Simulation summary

Calculations on AgBaO₂ (Cmcm) with r2SCAN+rVV10 yield a least plasma energy over polarisations of 0.25 eV, a share of sunlight that a flat surface absorbs of 63 %, a plasmonic quality −ε1/ε2 at 633 nm of 0.00 and a reflectance at 633 nm of 42 %.
Calculations on Y₂C (yttrium hypocarbide) (R3̄m) (wavelength: 633, thickness: 10) with PBEsol yield a least plasma energy over polarisations of 1.72 eV, a reflectance at 633 nm of 40 %, a plasmonic quality −ε1/ε2 at 633 nm of 0.00, a lightness L* of 63, a redness a* of 10 and a yellowness b* of 1.